Computed values

According to rSCAN, a Si<sub>N</sub><sup>0</sup> center in willemite-II silicon nitride (28-atom supercell) has a net spin moment of the cell of 1 μB and a largest spin moment on one atom of 0.253 μB.
At the PBEsol level, AlInN<sub>4</sub>Sc<sub>2</sub> (Pmm2) shows a hole mass (harmonic mean over directions) of 0.577 m_e.
At the PBE level, PdPt5Ge3 (Amm2) shows a density of states within about 0.2 eV of the Fermi level of 0.231 states/eV per atom.
At the PBE level, a V<sub>Se</sub><sup>0</sup> center (site 1 of 4) in Mo<sub>3</sub>Se<sub>8</sub>W (P-6m2) (36-atom supercell) shows a calculated widest gap near the Fermi level of 0.770 eV and a calculated gap between filled and empty levels of 0.770 eV.
According to PBEsol, the (11-20) surface of InBPAs (P3m1) (3.7 Å film) has a mean distance to the nearest neighbour of 2.065 Å, a distance between the film's outermost nuclei of 2.606 Å and a shortest distance between two atoms of 1.893 Å.
According to PBEsol+D3(BJ), a 2D sheet of GaInSe<sub>2</sub> (P-3m1) (layer count 1) has a hole mass (harmonic mean over directions) of 3.167 m_e.
According to PBEsol, chromium tantalate (110) (I4<sub>1</sub>md) (4.6-Å-thick slab) has an electron affinity of 4.96 eV.
According to PBEsol, a V<sub>As</sub><sup>0</sup> center (next to 3 Al and 1 Ga) in Al<sub>4</sub>As<sub>5</sub>Ga (I-4) (30-atom cell, chemical potentials of the pure elements) has a formation energy of 3.79 eV.